Simulation summary

strontium rhodium palladium phosphide SrRhPdP2 in I-4m2, No. 119, indium-for-palladium substitution (In(Pd)), sublattice concentration 1/5
functional: DFT (PBEsol)
density of states N(E) averaged over approximately E_F ± 0.4 eV: 0.557 states/eV per atom

ordered Cs0.5Rb0.5NaSe in P4mm, No. 99, neutral vacancy on the rubidium sublattice (V(Rb)), 24 atoms per supercell, pure elements as reference
functional: PET-OMat-S (machine-learned potential)
energy of formation: 1.90 eV